crystal  system  theory  remark  initial-state Ga 1s binding-energy shift (relative to its element's mean in the defect-free film) [eV]  initial-state Ga 1s binding-energy shift (relative to the same atom without the defect) [eV]
a-InGaZnO4 cooled at a rate of 3 × 10¹² K/s  Ga atom (bonded to 4 O; 3.96 Å from the defect) at an O vacancy (charge 0; the missing O was bonded to 3 In and 1 Zn; nearest metals Zn at 1.7 Å, In at 1.8 Å, In at 2.6 Å, In at 3.1 Å and In at 3.3 Å)  r2SCAN  not checked against measurements; a learned potential made the glass; with the core hole its sign may differ  -0.05  0.01